Simulation summary

With HSE, we obtain for a complex of Be at the Si position and S at the C position in 4H-carborundum (4H polytype, charge +1, spin 1/2, on the hexagonal site of Si and the quasi-cubic site of C, about C1 symmetry, nucleus: C with 3 Si at 1.87 Å and 1 Be at 2.08 Å, with the most spin) an isotropic ¹³C hyperfine coupling a of 46.1 MHz, an axial ¹³C hyperfine coupling b (A∥ = a + 2b) of 44.5 MHz, a net spin on the atom (in its Voronoi cell) of 0.467 electrons, a net s spin on the atom (in its PAW sphere) of 0.015 electrons and a net p spin on the atom (in its PAW sphere) of 0.251 electrons.

With DD-PBE0 on HSE06 geometries, we obtain for a complex of a substitutional N atom and a substitutional O atom in cubic diamond (carbon) (charge 0, spin 1/2, about Cs symmetry, nucleus: C with 4 C at 1.54 to 1.55 Å, 2.51 Å from the atom with the most spin, mean of 2 alike) an isotropic ¹³C hyperfine coupling a of 15.0 MHz, an axial ¹³C hyperfine coupling b (A∥ = a + 2b) of 1.43 MHz and a net spin on the atom (in its Voronoi cell) of 0.011 electrons.